Compound, Space group, System, Theory, Remark, Formation enthalpy [eV]
scandium aluminum nitride Sc4Al3N7, "Cm, No. 8", "V_Sc⁰ center (site 2 of 4), 42-atom cell, from the pure elements", optB88-vdW, doubtful: it includes the strain energy of another functional's geometry, 8.7